Q: What does PET-OMat-S (machine-learned potential) give for Ti6ZnGa in Pm-3 (+1.5% biaxial strain in the (001) plane)?
A: The V/N is 16.6 Å^3/atom.

Q: What does DFT-PBEsol give for tetragonal Co4Ni3Ga in I4/mmm ((001) in-plane biaxial strain of +0.5%)?
A: The V/N is 10.7 Å^3/atom.

Q: What does DFT-PBEsol give for rhombohedral Pb3Ge5 in R3m?
A: The V/N is 27.8 Å^3/atom.

Task: estimate the DFT-PBEsol result for trigonal BaFeRhO6 in P312 (under 4.5 GPa) (remark: doubtful).
Answer: V/N 13.1 Å^3/atom